DFT results

NiAs-type chromium antimonide(0001) surface, Cr-terminated, with Sb beneath
functional: r2SCAN
work function: 3.34 eV

V3C2(0001) surface (#167), C-terminated, with 3 V beneath
functional: r2SCAN
work function: 5.16 eV

PbCuPr(11-24) surface (#194), PbCuPr-terminated, with PbCuPr beneath
functional: r2SCAN
work function: 3.62 eV

orthorhombic TmBCO(011) surface, O-terminated, with O and TmCu beneath
functional: r2SCAN
work function: 5.51 eV

SnIn2Se(101) surface (#122), In-terminated, with Se, In and Se beneath
functional: r2SCAN+rVV10
work function: 3.74 eV

Pt3Ni(010) surface (#65), NiPt-terminated, with 2 Pt beneath
functional: r2SCAN
work function: 5.24 eV

alpha-tungsten disilicide(101) surface, Si-terminated, with W beneath
functional: r2SCAN
work function: 5.12 eV
observed: WSi2 (I4/mmm): work function = 4.62 eV

Ti5NbBi2 (P-4m2), (100) surface, ending in Ti over TiNbBi
functional: r2SCAN
work function: 3.27 eV

C49 hafnium disilicide(001) surface, terminated by half a layer of HfSi2, with HfSi2 beneath
functional: r2SCAN
work function: 4.48 eV
observed: HfSi2 (Cmcm): work function = 4.51 eV (298 K)

Ca2Pt4P3 (I-4m2), (001) surface, ending in half a plane of Ca over Pt
functional: r2SCAN
work function: 3.26 eV

AlMoFe2(111) surface (#225), terminated by half a layer of Fe, with Al beneath
functional: r2SCAN
work function: 3.93 eV

Ni7Ca2(0001) surface (#166), Ca-terminated, with 3 Ni beneath
functional: r2SCAN
work function: 2.09 eV